First-principles data

Calculations on MnFe2Al (I4/mmm, tetragonal) with LDA yield a largest spin moment on one atom of 2.027 μB.
Calculations on the (100) surface of BaCoTe2O8 (C2/m) (8.4 Å film) with r2SCAN yield a largest spin moment on one atom of 1.921 μB.
With BEEF-vdW, we obtain for A-gadolinium(III) oxide a largest spin moment on one atom of 6.756 μB.
With PBEsol+U, we obtain for Na3CrSiCO7 (P21/m) a largest spin moment on one atom of 2.821 μB.
Calculations on the point defect V_{F}⁰ (site 1 of 2) in LiH2AsOF6 (Imma, orthorhombic) (44-atom cell) with HSE06 (remark: doubtful: differences from other cells or methods may come from unequal k-meshes, smearings or other settings) yield a largest spin moment on one atom of 0.178 μB.
With HSE06, we obtain for MnFe5Ni4 (P4mm, tetragonal) a largest spin moment on one atom of 3.735 μB.
With PBEsol+SOC, we obtain for U3Al2Si3 (I4cm) (remark: doubtful: the result may owe much to the strain of another method's geometry) a largest spin moment on one atom of 1.216 μB.
Calculations on LaMoO4 (I4_1/amd, tetragonal) with PBEsol+SOC yield a largest spin moment on one atom of 0.655 μB and a largest orbital moment on one atom, in size of 0.085 μB.